Simulation summary

Q: What does DD-RSH-CAM give for Cd on Ta's site in ferroelectric LiTaO3 [R3c] (remark: this charge state isn't settled)?
A: The distance from the Cd atom to its nearest neighbour, O (charge +3) is 2.11 Å, the displacement of the Cd atom from the lattice site (charge +3) is 0.10 Å, the distance from the Cd atom to its nearest neighbour, O (charge +2) is 2.11 Å, the displacement of the Cd atom from the lattice site (charge +2) is 0.08 Å, the distance from the Cd atom to its nearest neighbour, O (charge 0) is 2.20 Å and the displacement of the Cd atom from the lattice site (charge 0) is 0.12 Å.

Task: estimate the DD-RSH-CAM result for a cadmium substitutional on hafnium (CdHf) in hafnon (hafnium silicate) (remark: this charge state isn't settled).
Answer: distance from the Cd atom to its nearest neighbour, O (charge -2) 2.23 Å and displacement of the Cd atom from the lattice site (charge -2) 0.00 Å

Q: What does DFT-r2SCAN give for a cadmium substitutional on zirconium (CdZr) in zircon-type ZrSiO4 (remark: this charge state isn't settled)?
A: The distance from the Cd atom to its nearest neighbour, O (charge +1) is 2.06 Å and the displacement of the Cd atom from the lattice site (charge +1) is 0.30 Å.

Task: estimate the DFT-HSE06 result for a cadmium substitutional on niobium (CdNb) in ferroelectric lithium niobate [R3c] (remark: this charge state isn't settled).
Answer: distance from the Cd atom to its nearest neighbour, O (charge -4) 2.15 Å and displacement of the Cd atom from the lattice site (charge -4) 0.01 Å